Calculated properties

Calculations on the SiHOCH(CH$_{3}$)$_{2}$* fragmentation step giving CH$_{3}$CH(CH$_{3}$)O* + SiH* on a Ti$_{5}$Si$_{3}$(0001) slab with an Si/Ti mixed termination with RPBE//rev-vdW-DF2 (remark: the program warned about an electronic state; the barrier may be too low, as DFT didn't follow the whole path) yield an activation barrier from the adsorbed reactant of 0.28 eV.
With RPBE//rev-vdW-DF2, we obtain for the reaction CH3CNHCH2* → CH3CNHCH* + H* on Co/Si-terminated CoSi2(110) an activation barrier from the adsorbed reactant of 0.74 eV.
Calculations on CH$_{2}$CHCCCHCHC* dissociation to CHCHCCCHCHC* + H* at the (100) surface of iridium with optB88-vdW//rev-vdW-DF2 (remark: the same calculation in rev-vdW-DF2 missed its lab check) yield an activation barrier from the adsorbed reactant of 0.41 eV.
With r²SCAN+rVV10//rev-vdW-DF2, we obtain for the elementary step CH$_{3}$NH* → CH$_{3}$* + NH* over Al/Cu-terminated CuAl$_{2}$(101) (θ phase) (remark: the same calculation in rev-vdW-DF2 missed its lab check) an activation barrier from the adsorbed reactant of 2.23 eV.
With optB88-vdW//rev-vdW-DF2, we obtain for the fragmentation of Rh(100)-bound BHOC(CF$_{3}$)(CHC(CF$_{3}$)(O)) into BH and hexafluoroacetylacetonate (hfac) adsorbates (hfac: hexafluoroacetylacetonate) (remark: the same calculation in rev-vdW-DF2 missed its lab check; further bonds break past the saddle) an activation barrier from the adsorbed reactant of 0.75 eV.
Calculations on CH$_{3}$CHCH_ads → CH$_{3}$CCH_ads + H_ads on silicon-terminated Mo$_{5}$Si$_{3}$(110) with optB88-vdW//rev-vdW-DF2 (remark: the same calculation in rev-vdW-DF2 missed its lab check) yield an activation barrier from the adsorbed reactant of 0.72 eV.
With rev-vdW-DF2, we obtain for I transfer from adsorbed SiBrI$_{3}$ to the Mo/Si-terminated tetragonal MoSi$_{2}$(110) surface to give SiBrI$_{2}$* and I* (remark: this method missed its lab check; the barrier may be too low, as DFT didn't follow the whole path) an activation barrier from the adsorbed reactant of 0.31 eV and an energy of the transition state relative to the gas-phase reactant of -2.88 eV.
Calculations on the reaction AlH(CH3)I* → AlHI* + CH3* on Al/Cu-terminated η2-CuAl(001) (axes b < c < a) with r²SCAN+rVV10//rev-vdW-DF2 (remark: the same calculation in rev-vdW-DF2 missed its lab check) yield an activation barrier from the adsorbed reactant of 0.93 eV and an energy of the transition state relative to the gas-phase reactant of -1.42 eV.
With rev-vdW-DF2, we obtain for the decomposition of surface-bound SiHCl$_{3}$ to surface-bound SiCl$_{3}$ and H on Si-terminated MnP-type RhSi(011) (b < a < c) bearing a Cl precoverage of 7.6 per nm² (A = 1.58 nm²) (remark: this method missed its lab check on clean surfaces' barriers; the layer rearranges into a higher form than its reference, and a lower one may exist) an activation barrier from the adsorbed reactant of 0.97 eV and an energy of the transition state relative to the gas-phase reactant of 0.65 eV.
Calculations on Hf(NH$_{3}$)Br* → Hf(NH$_{3}$)* + Br* on Hf/N-terminated HfN(100) with optB88-vdW//rev-vdW-DF2 (remark: the same calculation in rev-vdW-DF2 missed its lab check; the top lies below the separated reactants or products) yield an activation barrier from the adsorbed reactant of 0.47 eV.
Calculations on the reaction SiH2Cl2* → SiH2Cl* + Cl* on Si-terminated Mo3Si(110) precovered with 8.9 Si per nm² (1.35 nm² cell) with r²SCAN+rVV10//rev-vdW-DF2 (remark: the same calculation in rev-vdW-DF2 missed its lab check on clean surfaces' barriers) yield an activation barrier from the adsorbed reactant of 0.68 eV, a reverse activation barrier from the separately adsorbed products of 1.69 eV and an energy of the transition state relative to the gas-phase reactant of 0.24 eV.
Calculations on the reaction CH3OH* → CH3O* + H* on Mo(110) precovered with 8.9 Cl per nm² (1.12 nm² cell) with r²SCAN+rVV10//rev-vdW-DF2 (remark: the same calculation in rev-vdW-DF2 missed its lab check on clean surfaces' barriers) yield an activation barrier from the adsorbed reactant of 0.67 eV and an energy of the transition state relative to the gas-phase reactant of 0.43 eV.
Calculations on CHNH_ads → CNH_ads + H_ads on aluminum-terminated Ni$_{2}$Al$_{3}$(10$\bar{1}$1) with r²SCAN+rVV10//rev-vdW-DF2 (remark: the same calculation in rev-vdW-DF2 missed its lab check) yield an activation barrier from the adsorbed reactant of 2.15 eV.
With r²SCAN+rVV10//rev-vdW-DF2, we obtain for the reaction NiCp(NO)* → Ni(Cp)* + NO* on Si-terminated NiSi2(111) precovered with 7.8 Cl per nm² (1.15 nm² cell) (remark: the same calculation in rev-vdW-DF2 missed its lab check on clean surfaces' barriers; an adsorbed state may be short-lived; the surface itself rearranges; the layer rearranges into a higher form than its reference, and a lower one may exist; only an estimate, as no saddle converged) an activation barrier from the adsorbed reactant of 0.86 eV.
With RPBE//rev-vdW-DF2, we obtain for the elementary step SiH$_{3}$Cl* → SiH$_{3}$* + Cl* on the Pt-precovered (17.7 per nm²) Si-terminated PtSi(011) surface, axes b < a < c (A = 1.58 nm²) (remark: an adsorbed state may be short-lived; it may split as it lands; the path may rise further; only an estimate, as no saddle converged; further bonds break past the saddle; the reactant is unbound in this method, so this means little) an activation barrier from the adsorbed reactant of 0.06 eV.
With r²SCAN+rVV10//rev-vdW-DF2, we obtain for the reaction Ru(Me-amd)2(CO)2* → Ru(Me-amd)(CO)2* + Me-amd* on Ru(10-15) precovered with 10.6 B per nm² (1.69 nm² cell, Me-amd: N,N'-dimethylacetamidinate) (remark: the same calculation in rev-vdW-DF2 missed its lab check on clean surfaces' barriers; the surface itself rearranges; a bond is so stretched that an adsorbate may be little more than its pieces; the search may have missed a lower arrangement of the layer; only an estimate, as no saddle converged) an activation barrier from the adsorbed reactant of 0.24 eV.